[PBEsol] LaMoN3 in P21/m, under biaxial strain of +2% in the (001) plane, other dimensions fixed: mean electron effective mass = 0.93 m_e